Q: What does r2SCAN and r2SCAN+rVV10 give for Hf2Sb2S7 (Imm2, #44)?
A: The index of refraction for a-polarized light is 2.858, the refractive index nb (E ∥ b) is 3.326 and the n (E ∥ c) is 2.418.

Q: What does r2SCAN give for K2Ga2O(BO3)2 (P321, #150)?
A: The ordinary index of refraction no (E ⊥ c) is 1.615 and the n (E ∥ c) is 1.541.